Computed values

Crystal	Symmetry	Theory	mh* (harmonic average over directions) [m_e]
Mg4ZnO5	C2/m	r2SCAN	1.249